Computed values

Q: What does r2SCAN+rVV10 give for monoclinic Cs3LaSb2Te6 (C2/m)?
A: The formation energy per atom is -1.0 eV atom⁻¹.

Task: estimate the r²SCAN result for monoclinic Sc5HfN4 (C2/m).
Answer: shear modulus 109 GPa, Young's modulus 263 GPa, Poisson's ratio (μ) 0.21, crystallographic density D_x 5.46 g/cm³, bulk modulus (K) 151 GPa and universal anisotropy index A^U 0.19